Calculations on ordered BaZnSn₀.₅Si₀.₅ in #187 with r2SCAN yield a Ba 5p electron count per atom (filled states) of 6.0, a mean energy of the filled barium 5p states measured from the Fermi level of -13.87 eV, a Zn 3d electron count per atom (filled states) of 10, a mean energy of the filled zinc 3d states measured from the Fermi level of -7.48 eV, a Sn 5s electron count per atom (filled states) of 1.7 and a mean energy of the filled tin 5s states measured from the Fermi level of -7.26 eV.
Calculations on NaBeVSe₃ in #63 with HSE06 yield a computed E_g (direct) of 1.04 eV.
Calculations on BaAg2SiTe4 in I222 with r²SCAN+rVV10 yield an imaginary part of the dielectric constant due to interband transitions at 3 eV of 8.0 and an imaginary part of the dielectric constant due to interband transitions at 5 eV of 11.
With r²SCAN+rVV10, we obtain for TaWS4 in Amm2 a g(E_F) of 0.33 per eV per atom.
Calculations on Sr₃YAl₈ in #160 with r2SCAN yield a volume-specific absorption cross-section σ_abs/V of a small sphere in H₂O (400–700 nm) of 16 μm²/μm³ and a volume-specific absorption cross-section σ_abs/V of a small sphere in H₂O (700–1350 nm) of 5.7 μm²/μm³.
With r2SCAN, we obtain for UNpMnFe in F-43m a U spin moment magnitude (with SOC) of 1.53 μ_B, a Np spin moment magnitude (with SOC) of 2.99 μ_B, a Mn spin moment magnitude (with SOC) of 3.09 μ_B and a Fe spin moment magnitude (with SOC) of 2.49 μ_B.
Calculations on BaZnB₂O₅ in #5 with r2SCAN yield a V_zz(Ba) of -8.19 ×10²¹ V/m², an asymmetry parameter of the electric field gradient at Ba of 0.42, a Ba quadrupolar coupling constant C_Q (absolute value) of 46.7 MHz, a highest-frequency Ba NQR line of 24.0 MHz, a V_zz(Zn) of 10.4 ×10²¹ V/m² and an asymmetry parameter of the electric field gradient at Zn of 0.04.
Calculations on zirconium fluoride in #141 with HSE06 yield a computed E_g (direct) of 8.06 eV and a computed E_g^SOC of 8.06 eV.